First-principles data

compound, space group, case, theory, remark, ionization energy [eV]
Sr₅As₂OS, P4/mmm, "(110) facet, half a plane of Sr termination above Sr₃As₂OS, from the bulk band edges", HSE, -, 2.52
Ca₃As₂, P-3m1, "(10-11) facet, Ca termination above As, from the bulk band edges", r²SCAN+rVV10, -, 3.07
CoPSe, Pbca, "(001) facet, Se termination above Co, from the bulk band edges", r²SCAN, -, 5.28
Zn₃CdTe₄, P-43m, "(210) facet, half a plane of CdZn termination above Te, from the bulk band edges", HSE, -, 5.66
SnBeAsP, Cc, "(001) facet, half a plane of AsP termination above BeSn, from the bulk band edges", r²SCAN, -, 5.31
HfSrO₃, Cmcm, "(010) facet, O termination above Hf₂O₂, from the bulk band edges", HSE, -, 6.56
KErS₂O₈, P2₁/c, "(010) facet, O termination above K, from the bulk band edges", HSE, 4f levels left out, 7.98
Sn₂Mg₃O₇, Cmc2₁, "(110) facet, O termination above Sn, O and MgO, from the bulk band edges", r²SCAN, -, 7.24
cryolite-type GaNa₃F₆, -, "(001) facet, Na termination above F, from the bulk band edges", HSE, -, 9.14
NdPO4, P6222, "(10-10) surface, ending in 2 O over NdP, from the bulk band edges", HSE, 4f levels left out, 8.61
K₂H₇P₃O₉, P-1, "(101) facet, HO (out of HO₃) termination above half a plane of H, PO, H, 2 O, half a plane of H, 2 O (out of HO₃) and K, from the bulk band edges", HSE, -, 8.44
Sr₃SiO₅, I4/mcm, "(112) facet, half a plane of Sr termination above O, from the bulk band edges", HSE, -, 3.34